{"formula": "orthorhombic ordered Hg0.25Cd0.75S0.25Te0.75", "sg": "Amm2", "xc": "r²SCAN+rVV10", "mean atomic volume [A^3/atom]": 32.1}
{"formula": "hexagonal MoN2 (molybdenum dinitride)", "sg": "P6_3/mmc", "case": "uniaxial strain ∥ [1-100]: +1.6%", "xc": "PBEsol", "mean atomic volume [A^3/atom]": 9.4}
{"formula": "orthorhombic AlB2N3", "sg": "Imm2", "case": "at 10 gigapascals", "xc": "PBEsol", "mean atomic volume [A^3/atom]": 7.0}
{"formula": "trigonal ordered In0.125Ga0.875Se0.75S0.25", "sg": "P3m1", "case": "uniaxial strain ∥ [11-20]: +1%", "xc": "MACE-MPA-0+D3(BJ) (machine-learned potential)", "mean atomic volume [A^3/atom]": 24.7}
{"formula": "Ag9Pt", "sg": "P4/mmm", "xc": "GFN1-xTB (tight binding)", "mean atomic volume [A^3/atom]": 18.7}
{"formula": "Sc2Ti4C3", "sg": "C2/m", "xc": "r2SCAN", "mean atomic volume [A^3/atom]": 14.5}
{"formula": "TaTiHf4Si4", "sg": "P4/m", "xc": "HSE06", "mean atomic volume [A^3/atom]": 17.1}
{"formula": "trigonal RuNi2Al3", "sg": "P-3m1", "xc": "SevenNet-l3i5 (machine-learned potential)", "mean atomic volume [A^3/atom]": 12.5}